Computed values

Pu7O12 (R-3) by r2SCAN meta-GGA → net moment 1.68 μB per atom
Mg5Sc4Y (P4/mmm, No. 123) by r2SCAN meta-GGA → net moment 0.03 μB per atom
AgSnTi6 (P-6m2, No. 187) by r2SCAN meta-GGA → net moment 0.00 μB per atom
C3Ca2Fe2 (C2/m, No. 12) by r2SCAN meta-GGA → net moment 0.00 μB per atom